Calculated properties

Compound, Symmetry, Method, Magnetic moment per atom [μ_B/atom]
AgCu2AsS4, I-42m, r2SCAN, 0.00